{"formula": "4H-silicon carbide", "case": "defect pair of a Ge-for-Si substitution and a Mg-for-Si substitution, at the h site of Si and the k site of Si, spin moment 3 μB in charge state +1 and 2 μB in charge state 0", "xc": "HISS", "remark": "the pair isn't bound at some charges; such values missed their lab check", "lattice relaxation energy in charge state +1, starting from the relaxed structure of charge state 0 [eV]": 0.39, "S (q = +1, from the q = 0 geometry)": 6.2, "ħΩ (charge +1, +1/0 configuration coordinate) [meV]": 55, "lattice relaxation energy in charge state 0, starting from the relaxed structure of charge state +1 [eV]": 0.44, "S (q = 0, from the q = +1 geometry)": 6.3, "ħΩ (charge 0, +1/0 configuration coordinate) [meV]": 62}